Calculated properties

According to r²SCAN+rVV10, a Mg4CuAg3Sb4(001) slab (space group I-4c2) has a surface energy σ of 0.70 J m⁻².

According to r²SCAN+U, a HgNiMn2O6(0001) slab (space group R-3) has a surface energy σ of 0.50 J m⁻².